First-principles data

With harmonic transition-state theory on optB88-vdW//rev-vdW-DF2, we obtain for the elementary step cyclo[C(CHCH2)CCHCHCH]* → cyclo[C(CHCH2)CCCHCH]* + H* on the Ru(10-15) surface (remark: the same calculation in rev-vdW-DF2 missed its lab check on barriers) a log10 of the forward rate constant in s⁻¹ (200 °C) of 6.7, a log10 of the forward rate constant in s⁻¹ (300 °C) of 7.9, a log10 of the forward rate constant in s⁻¹ (400 °C) of 8.7 and a log10 of the backward rate constant in s⁻¹ (300 °C, per site at unit coverages) of 6.4.